First-principles data

With DFT (PBEsol), we obtain for F<sub>4</sub>KNaNi (I4mm) (uniaxial strain ε = -2% along [110]) a highest spin moment of any atom of 1.706 μ_B, a strain energy of 1.185 meV/atom and a uniaxial stress (tension positive) of -1.194 GPa. With DFT (PBEsol), we obtain for Mg2GeSiN4 (I-4) (at 10 GPa) a ΔV/V<sub>0</sub> of -5.335 %. Calculations on MgMnOSe (Pm) (ε<sub>biax</sub> = +2% in the (010) plane, all other strains zero) with DFT (PBEsol) yield a net magnetization of 0.00 μB per atom. With DFT (r2SCAN), we obtain for ordered Mg<sub>0.5</sub>Hg<sub>0.5</sub>S (R3m) (+3% isotropic strain within the (0001) plane) (remark: without LO-TO splitting) a highest Γ-point phonon frequency of 326 1/cm.